crystal, symmetry, case, method, result, measured
BN, "P-6m2, no. 187", -, PBEsol on HSE06 bands+SOC, "electron mobility at 300 K (mean over directions) 35.39 cm²/(V s); electron mobility at 300 K (in the basal plane) 50.97 cm²/(V s); electron mobility at 300 K (along c) 4.242 cm²/(V s); electron mobility at 300 K (in the strained plane, on average) 50.97 cm²/(V s); electron mobility at 300 K (normal to the strained plane) 4.242 cm²/(V s); hole mobility at 300 K (mean over directions) 93.60 cm²/(V s)", "BN (cubic, F-43m): electron mobility = 200 cm²/(V s) (300 K), hole mobility = 500 cm²/(V s) (5e+18 carriers per cm³, Hall mobility, p-type)"
ZnO, F-43m, -2% uniaxial strain along [001], PBEsol on HSE06 bands+SOC, "electron mobility at 300 K (mean over directions) 305.7 cm²/(V s); electron mobility at 300 K (along the stress) 307.1 cm²/(V s); electron mobility at 300 K (across the stress, on average) 305.0 cm²/(V s)", "unstrained ZnO (wurtzite, P63mc): electron mobility = 200 cm²/(V s) (bulk)"